Computed values

Formula & Space group & System & Theory & Remark & Result \\
\hline
AlN & - & substitutional silicon on the aluminum site (Si$_\text{Al}$), charge 0, spin 1/2, about Cs symmetry, nucleus: N with 4 Al at 1.87 to 1.88 Å, 3.52 Å from the atom with the most spin & DFT-HSE06 & this charge is never the stable one & p-projected spin magnetization within the atom's PAW sphere 0.014 electrons \\
sinoite (Si$_2$N$_2$O) & - & substitutional carbon on the nitrogen site adjacent to a nitrogen vacancy (C$_\text{N}$–V$_\text{N}$), charge -1, spin 1/2, about C1 symmetry, nucleus: N with 3 Si at 1.70 to 1.75 Å, 1.75 Å from the atom with the most spin & DFT-HSE06 & - & p-projected spin magnetization within the atom's PAW sphere 0.026 electrons \\
monoclinic ZrO$_2$ & P2$_1$/c, #14 & substitutional lanthanum on the zirconium site (La$_\text{Zr}$), charge +2, spin 3/2, about C1 symmetry, nucleus: O with 3 Zr at 2.16 to 2.30 Å and 1 O at 2.39 Å, with the most spin & DFT-HSE06 & a lower, rearranged state exists & p-projected spin magnetization within the atom's PAW sphere 0.659 electrons \\
InGaZnO$_4$ & P2/m, #10 & substitutional chromium on the gallium site (Cr$_\text{Ga}$), Ga and Zn ordered in rows, charge +1, spin 1, about Cs symmetry, nucleus: O with 1 Cr at 1.81 Å, 1 Ga at 1.95 Å and 1 Zn at 2.06 Å, 1.81 Å from the atom with the most spin, mean of 2 alike & DFT-HSE06 & - & p-projected spin magnetization within the atom's PAW sphere -0.007 electrons \\
ZnO & - & substitutional copper on the zinc site adjacent to a zinc vacancy (Cu$_\text{Zn}$–V$_\text{Zn}$), charge +1, spin 2, about C1 symmetry, nucleus: O with 3 Zn at 2.01 Å, 5.11 Å from the atom with the most spin & DFT-HSE06 & the ground state is unsure; sensitive to the k-mesh & p-projected spin magnetization within the atom's PAW sphere 0.678 electrons \\
quartz (SiO$_2$) & P3$_2$21, #154 & substitutional gallium on the silicon site adjacent to substitutional phosphorus on the silicon site (Ga$_\text{Si}$–P$_\text{Si}$), charge -1, spin 1/2, about C1 symmetry, nucleus: O with 1 Si at 1.61 Å and 1 P at 1.70 Å, 1.7 Å from the atom with the most spin & DFT-HSE06 & this charge is never the stable one & p-projected spin magnetization within the atom's PAW sphere 0.126 electrons \\
corundum (Al$_2$O$_3$) & - & substitutional carbon on the oxygen site (C$_\text{O}$), charge 0, spin 1, about C2 symmetry, nucleus: O with 4 Al at 1.85 to 2.06 Å, 2.6 Å from the atom with the most spin, mean of 2 alike & DFT-HSE06 & - & p-projected spin magnetization within the atom's PAW sphere 0.044 electrons \\
anatase TiO2 & I41/amd & Y on Ti's site, charge +1, spin 1, about D2d symmetry, nucleus: Ti with 6 O at 1.83 to 2.14 Å, 2.14 Å from the atom with the most spin, mean of 4 alike & DFT-HSE06 & a lower, rearranged state exists & p-projected spin magnetization within the atom's PAW sphere -0.003 electrons; atomic d spin population ρ$_d$ (PAW sphere) -0.018 electrons \\
bixbyite In$_2$O$_3$ & - & substitutional yttrium on the indium site (Y$_\text{In}$), charge +1, spin 1/2, on the In site with 6 O at a mean 2.19 Å, about C2 symmetry, nucleus: O with 3 In at 2.15 to 2.26 Å, with the most spin, mean of 2 alike & DFT-HSE06 & - & p-projected spin magnetization within the atom's PAW sphere 0.397 electrons \\
β-Si$_3$N$_4$ & - & substitutional platinum on the silicon site (Pt$_\text{Si}$), charge -1, spin 1/2, about C1 symmetry, nucleus: N with 3 Si at 1.74 to 1.78 Å, 3.04 Å from the atom with the most spin & DFT-HSE06 & - & p-projected spin magnetization within the atom's PAW sphere 0.020 electrons \\
beta-Ga2O3 & C2/m & vacancy of Ga, charge 0, spin 1/2, on the Ga site with 4 O at a mean 1.84 Å, about C1 symmetry, nucleus: O with 1 O at 1.31 Å and 1 Ga at 1.99 Å, 1.31 Å from the atom with the most spin & DFT-HSE06 & this charge is never the stable one & p-projected spin magnetization within the atom's PAW sphere 0.307 electrons \\
tetragonal rutile SnO$_2$ & - & oxygen–tin divacancy (V$_\text{O}$–V$_\text{Sn}$), charge -1, spin 1/2, about C1 symmetry, nucleus: O with 3 Sn at 2.07 to 2.08 Å, 2.63 Å from the atom with the most spin & DFT-HSE06 & - & p-projected spin magnetization within the atom's PAW sphere 0.053 electrons \\